Computed values

## tantalum oxide (Ta2O5) in Cmmm, (010) face, 6.6 Å thick film
PBE0@PBE results
E_vac − E_CBM: 2.84 eV
observed: Ta2O5 (phase not stated): electron affinity 3.2 eV

## tetragonal BaTiO3, neutral v_Ba center, 30-atom supercell, elemental reference states
DFT-PBEsol results
formation energy E_f: 9.18 eV

## cadmium mercury zinc sulfide (Cd2HgZn2S5) in R3m, (11-20) face, 8.0 Å thick film
DFT (LDA) results
remark: doubtful: it includes the strain energy of another functional's geometry
surface energy: 0.43 J/m2

## Ga3Al2PAs4 in R3m
DFT (LDA) results
remark: doubtful: it includes the strain energy of another functional's geometry
formation energy per atom: -0.40 eV atom⁻¹

## lithium tantalum niobium oxide (Li2TaNbO6) in R3, Zn_Li center (site 1 of 2), on 1 of 8 sublattice sites
SCAN results
remark: doubtful
total spin magnetic moment of the cell: 0.259 Bohr magnetons
highest spin magnetic moment among all atomic sites: 0.066 Bohr magnetons

## cubic TiC, neutral v_Ti center, 32 atoms per supercell
DFT-PBEsol results
near-Fermi-level density of states (DOS, window half-width ≈ 0.4 eV): 0.245 states/eV per atom

## Mo, (110) face, 8.9 Å thick film
MEAM (force field) results
surface energy: 2.84 J/m2
observed: Mo (Im-3m): mean surface energy 1.96 J/m² (solid at melting point)

## magnesium rhodium phosphide (MgRh6P4) in P-6m2, As_P center (9-fold site), on 1 of 12 sublattice sites
DFT-PBEsol results
a-axis length: 7.037 Å
unit-cell edge length c: 3.506 Å
mean dopant–neighbour distance over the 9 closest atoms: 2.507 Å
relative change in volume per atom: 0.918 %

## SnPb2SiCGe3 in Amm2, (010) face, 20.7 Å thick film
DFT-PBEsol results
work function: 4.41 eV

## YLuSi2O7 in C2, neutral O_i center, 33-atom supercell, elemental reference states
DFT (r2SCAN) results
remark: doubtful: it includes the strain energy of another functional's geometry
formation energy E_f: 1.61 eV

## intermetallic Fe2CoNi in Pmma
DFT-PBEsol results
formation energy per atom: 0.01 eV atom⁻¹

## GaAl2AsSb2 in Imm2
DFT-PBE results
hole effective mass (harmonic mean over directions): 0.124 mₑ